We ran r2SCAN+rVV10 on AgSe2 (silver selenide) (#12) and found that its average partial charge on silver by Bader partitioning is 0.35 e and its average partial charge on selenium by Bader partitioning is -0.18 e. We ran r2SCAN+U on Ba3CaCuSi6O17 (#40) and found that its average partial charge on barium by Bader partitioning is 1.68 e, its average partial charge on calcium by Bader partitioning is 1.63 e, its average partial charge on copper by Bader partitioning is 1.24 e, its average partial charge on silicon by Bader partitioning is 3.32 e and its average partial charge on oxygen by Bader partitioning is -1.64 e. When MgZr2Zn2 intermetallic (#65) is calculated with r²SCAN, the average partial charge on magnesium by Bader partitioning is 1.30 e, the average partial charge on zirconium by Bader partitioning is 0.60 e and the average partial charge on zinc by Bader partitioning is -1.25 e. When BaSrGa2Al2 intermetallic (#99) is calculated with r²SCAN, the average partial charge on barium by Bader partitioning is 1.08 e, the average partial charge on strontium by Bader partitioning is 1.27 e, the average partial charge on gallium by Bader partitioning is -1.63 e and the average partial charge on aluminum by Bader partitioning is 0.46 e.